Crystal  Space group  System  Functional  Remark  Result
wet-etch step in which aqueous OH⁻ and N(CH3)4⁺ together break the Si-Ge bond of the SiGe model SiH2(OH)-GeH3  -  with 3 extra water molecules treated explicitly, 1 mol L⁻¹ preassembled etchant, via an associative pathway  ωB97M-V/SMD//B3LYP-D4  this method missed its lab check  electronic energy of the product complex relative to the separated reactants -153.8 kJ/mol
(001)-oriented anatase TiO2 after surface hydroxylation (4.7 × 10¹⁴ terminal OH groups/cm²)  -  O atom (in ClMoO2; bonded to Mo; accepting an H bond from O) of the adsorbed product of the step O-H* + MoO2Cl2 → O-MoO2Cl* + HCl, coverage 0.78 × 10¹⁴ cm⁻²  PBEsol ΔSCF on r2SCAN+rVV10 geometries  not checked against measurements; the real surface's full reconstruction is left out; the product may have lower forms  core-level O 1s binding-energy shift (relative to O bonded to Mo in gaseous MoO2Cl2) -1.73 eV
alpha-alumina  R-3c  Ga-Ge pair (GaAl–GeAl), charge +1, atom: Ge with 6 O at 1.86 to 1.95 Å, part of the defect  r2SCAN ΔSCF  such values missed their lab check  core-level Ge 2p binding-energy shift (relative to Ge on Al's site at charge +1) -0.05 eV; initial-state part of the Ge 2p shift (relative to Ge on Al's site at charge +1) -0.04 eV; final-state (screening) part of the Ge 2p shift (relative to Ge on Al's site at charge +1) -0.01 eV
initial complex of InH2(CH3) with AlH3 on the gas-phase ligand-exchange pathway to InH3 + AlH2(CH3)  -  singlet spin state  PBE0-D3(BJ)//ωB97X-D3(BJ)  not checked against measurements  enthalpy at 298 K relative to the separated reactants -126.9 kJ/mol
an extra Mo atom in amorphous Sc2O3  -  charge +1, Fermi level at mid-gap, mean over cells' lowest sites  PBEsol on r2SCAN geometries  not checked against measurements; a learned potential made the glass; charge or spin leaves the guest in some cells  solution energy (against bulk Mo) 2.46 eV; solution energy (against a free Mo atom) -4.66 eV
hexagonal tungsten carbide  P-6m2  Br_i diffusion, host C pushed off its site and replaced by Br in the relaxed initial state  RPBE on rescaled r2SCAN geometries  not checked against measurements; the small cell strains the interstitial, raising its energy; the small cell strains the saddle, raising its energy; a lower path may have been missed  migration barrier for diffusion in three dimensions (without zero-point energy) 6.10 eV; migration barrier for diffusion in three dimensions (with zero-point energy from r2SCAN) 6.09 eV
single interstitial Rh atom in a-Sc2O3  -  net charge +1, Fermi energy at midgap, cell average over ground-state sites  HSE06 on r2SCAN geometries  not checked against measurements; a learned potential made the glass; the glass settled further in some cells  solution energy (against a free Rh atom) -2.80 eV
diamond cubic Si  Fd-3m  Se on Si's site next to interstitial Ni, charge +2, atom: Si with 3 Si at 2.35 Å and 1 Se at 2.49 Å, 2.5 Å from the defect  HSE06 ΔSCF on r2SCAN geometries  such values missed their lab check; one k-point can split like atoms by about 0.3 eV; the frozen core may make Si's shifts 10 to 20% too large; less sure, as charge may have moved towards the hole  core-level Si 2p binding-energy shift (relative to the perfect crystal) 1.44 eV
rhombohedral Bi2Te3  R-3m  B on Te's site, on the 6c site with 3 Bi + 2 Te neighbours at a mean 3.36 Å  DD-RSH-CAM  spin-orbit coupling matters here, and is left out; a charge may not be stable; this method missed its lab check  transition level above valence band (+4/-1) 0.27 eV; transition level below conduction band (+4/-1) 0.42 eV
gas-phase reaction Cu(hfac)(PH3) → Cu(hfac) + PH3  -  hfac: hexafluoroacetylacetonato  a collision-limit estimate on ωB97M-V//PBE0-D3(BJ)  not checked against measurements  log10 of an upper bound on the high-pressure rate constant in s⁻¹ (200 °C) 1.6; log10 of an upper bound on the high-pressure rate constant in s⁻¹ (300 °C) 4.3; log10 of an upper bound on the high-pressure rate constant in s⁻¹ (400 °C) 6.2
zincite (zinc oxide)  -  Rh on the Zn site (RhZn), charge 0, spin 3/2, about C3v symmetry, nucleus: O with 4 Zn at 1.97 to 1.99 Å, 3.21 Å from the atom with the most spin  r2SCAN on HSE06 geometries  in a test radical the isotropic part was over 25% off the all-electron value  isotropic ¹⁷O hyperfine coupling a -2.11 MHz; axial ¹⁷O hyperfine coupling b (A∥ = a + 2b) -0.59 MHz
o-hafnium oxide  Pca2_1  Ti-Zr pair (TiHf–ZrHf), charge -1, spin 1/2, about C1 symmetry, nucleus: Ti with 7 O at 2.03 to 2.39 Å, part of the defect and with the most spin  r2SCAN on HSE06 geometries  transition-metal guests' couplings missed their lab check; the electron may be partly the host's own; the orbital term is left out, and may be large; in a test radical the isotropic part was over 25% off the all-electron value  axial ⁴⁷Ti hyperfine coupling b (A∥ = a + 2b) 16.5 MHz
amorphous mixed oxide of indium, gallium and zinc in the atomic proportions 1:2:1  -  Ga atom (neighbours O at 1.87, 1.87, 1.89, 2.01 and 2.16 Å; nearest metal Zn at 2.83 Å; 2.48 Å from the defect) at an O vacancy (charge +2; the missing O was bonded to 2 Ga and 1 Zn; nearest metals Ga at 2.5 Å, Zn at 2.7 Å, Ga at 2.7 Å, Ga at 2.9 Å and Ga at 3.1 Å)  LAK ΔSCF on r2SCAN geometries  not checked against measurements; a learned potential made the glass; without the cell's charged background, about 0.2 eV higher per unit of positive charge  core-level Ga 2p binding-energy shift (relative to its element's mean in the defect-free film) 0.78 eV
bare AlN(10-10)  -  etch step CF3I(g) → CF2 (on 1 Al) + F (on 1 Al) + I (on 1 Al), where the CF2 is held only through its F, with no bond from its C to the surface (CF3I breaking its C-I bond), 0.93 nm² cell  HSE06-D3(BJ)//r2SCAN+rVV10  not checked against measurements; a far lower form of the product probably exists  reaction energy (from the separated reactants to the product) -0.87 eV
Sr/Nb co-substituted Pca2₁ ZrO2 (Sr on 6.25% of cation sites, Nb on 12.5% of cation sites)  -  at zero stress, single quasirandom Zr26Nb4Sr2O64 supercell without domain walls, tensor axes: 1 long axis, 3 along P (P = 0 in fluorite)  PBEsol  not checked against measurements  elastic constant C11 301 GPa; elastic constant C22 343 GPa; elastic constant C33 355 GPa; elastic constant C23 123 GPa; elastic constant C13 101 GPa; elastic constant C12 121 GPa
bond scission of adsorbed MoO(OH)I2 that gives MoO2I2* and H* on molybdenum (111)  -  -  rev-vdW-DF2  this method missed its lab check  activation barrier from the adsorbed reactant 1.17 eV